Calculated properties

C18H10Cl2P2 (P21/c) by HSE06+D3 → mean distance from the P site to its first shell of neighbours 1.419 Å
C4H9P7 (P21/m) by r²SCAN+D3(BJ) (remark: doubtful: the result may have an error that comes from the set-up or the analysis) → mean distance from the P site to its first shell of neighbours 2.080 Å
C10H8P3O6V (C2) by r²SCAN+D3(BJ) → mean distance from the P site to its first shell of neighbours 1.702 Å
SiCP2 (Pmn21) by r²SCAN+D3(BJ) (remark: doubtful: the result may have an error that comes from the set-up or the analysis) → mean distance from the P site to its first shell of neighbours 2.004 Å
Ir2P5O12 (C2/m) by PBEsol → mean distance from the P site to its first shell of neighbours 2.349 Å
BaP2O6 (C2/c) by r2SCAN → mean distance from the P site to its first shell of neighbours 1.653 Å